| Compound | Method | Remark | Site-to-site jump frequency per path along the easiest direction at 25 °C [s⁻¹] | Site-to-site jump frequency per path along the easiest direction at 100 °C [s⁻¹] | Site-to-site jump frequency per path along the easiest direction at 250 °C [s⁻¹] | Site-to-site jump frequency per path along the easiest direction at 400 °C [s⁻¹] |
|---|---|---|---|---|---|---|
| single Al adatom on monolayer h-BN under 3% of biaxial tension | transition-state theory on HSE06//r²SCAN+rVV10 with r²SCAN+rVV10's prefactor | the same calculation in r2SCAN+rVV10 missed its lab check on barriers; only a scale, as the barrier is under 3 kT | 1.4e+12 | 1.8e+12 | 2.3e+12 | 2.6e+12 |
| one boron atom adsorbed on a 1T-phase HfS2 monolayer | transition-state theory on r²SCAN+rVV10 | this method missed its lab check on barriers; may depend on the cell and k-mesh; the prefactor is assumed, and may be tenfold off | 300000 | 1.1e+07 | 7.3e+08 | 8e+09 |